ZrMo2ReS8 (space group Pmm2), In substituting for Mo (site 2 of 2), 1 in 4 by vdW-DF-cx (remark: doubtful: it includes the strain energy of another functional's geometry) -> substitution energy 3.36 eV
GaCuHf<sub>4</sub>C<sub>2</sub> (space group P-6m2), point defect Zn<sub>Cu</sub>, 1 in 4 by DFT-PBEsol -> substitution energy -0.38 eV
hafnium triselenide (HfSe<sub>3</sub>), point defect I<sub>Se</sub> (3-fold site) in a sheet, 1 in 48 by vdW-DF3-opt2 (remark: doubtful: it includes the strain energy of another functional's geometry) -> substitution energy -0.04 eV
SnCu<sub>4</sub>Y<sub>2</sub>Ge<sub>3</sub> (space group C222), point defect Li<sub>Cu</sub> (site 3 of 3), 1 in 12 by DFT-PBEsol -> substitution energy -0.04 eV
ZrIBr<sub>2</sub> (space group Amm2), point defect Te<sub>I</sub>, 1 in 8 by HSE06+D3(BJ) -> substitution energy 0.92 eV
AlAgAu<sub>2</sub>Te<sub>4</sub> (space group I-42m), point defect Mn<sub>Au</sub>, 1 in 8 by r2SCAN+rVV10 (remark: doubtful: it includes the strain energy of another functional's geometry) -> substitution energy -1.25 eV
niobium monoxide (NbO) (space group Pm-3m), point defect Sc<sub>Nb</sub>, 1 in 12 by PET-OMAD-S (machine-learned potential) -> substitution energy -1.41 eV
Ga<sub>2</sub>Se<sub>2</sub>Te (space group I4<sub>1</sub>md), point defect P<sub>Se</sub>, 1 in 12 by r2SCAN+D4 (remark: doubtful: it includes the strain energy of another functional's geometry) -> substitution energy 1.80 eV